Calculated properties

Zr5VSb2 in I4/mcm; r2SCAN meta-GGA; volume 21.8 Å³ per atom
Pt$_6$PdSb in Fm-3m; r2SCAN meta-GGA; net moment 0.00 μB per atom
KScSe2 in R-3m; r2SCAN+rVV10; density 3.91 g/cm³; energy above competing phases -141 meV/atom; cohesive energy 4.53 eV/atom
AlRb$_6$Sb$_3$ in P2$_1$/m; DD-r2SCANH with spin-orbit coupling; computed band gap 1.36 eV
InAsSe (001) surface in Pnma; band alignment in G0W0 (on r2SCAN's bands); ionisation energy by G0W0 5.89 eV; electron affinity by G0W0 4.55 eV; margin for making hydrogen at pH 7 by G0W0 -0.53 eV; margin for making oxygen at pH 7 by G0W0 0.63 eV; limiting margin for splitting neutral water by G0W0 at the most stable face -0.53 eV
CuNiSc (013) surface in Imma, nonmagnetic calculation; r2SCAN meta-GGA; work function 3.78 eV
CuTiHf in P4/nmm; r2SCAN meta-GGA; volume 16.8 Å³ per atom
t-platinum dibismuthide; r2SCAN+rVV10; shear modulus 20 GPa; Young's modulus 54 GPa
Y2SiS in I41/amd; r2SCAN meta-GGA; net moment 0.00 μB per atom
YSc17Ir6O36 in P1; r2SCANh; volume 11.8 Å³ per atom
Nb$_2$Si in I4/mcm; r2SCAN meta-GGA; density 7.27 g/cm³; energy above competing phases 25 meV/atom; cohesive energy 6.47 eV/atom; states at Fermi level 0.60 per eV per atom
AuLa$_3$O in Pm-3m; r2SCAN+rVV10; shear modulus 29 GPa; Young's modulus 77 GPa
cubic Laves phase SrPd2 in Fd-3m, neutral Pd vacancy, Pd-rich; r2SCAN meta-GGA; defect formation energy 1.83 eV
cubic magnesium hexafluorozirconate; r2SCAN meta-GGA; energy of formation -3.97 eV per atom
SnMgAsP in I2$_1$2$_1$2$_1$; r2SCAN+rVV10; energy of formation -0.40 eV per atom
MgZn3Se4 in I-42m, (103) surface; r2SCAN+rVV10; surface energy 0.70 J/m²